DFT results

We ran DFT-r2SCAN on F-43m 3C-SiC with 1.56% Sn occupancy of the C site (7.6×10²⁰ cm⁻³) (neutral dopants in a periodic supercell, undoped r2SCAN lattice parameters, without SOC) (remark: not checked against measurements) and found that its theoretical mean energy of the Sn p level in the gap (above the valence band edge) is 0.88 eV, its theoretical bottom of the Sn p level in the gap (above the valence band edge) is 0.48 eV, its theoretical top of the Sn p level in the gap (above the valence band edge) is 1.16 eV, its electron occupancy of the Sn p-derived defect level in the gap is 100 % and its share on Sn of the Sn p level in the gap is 32 %.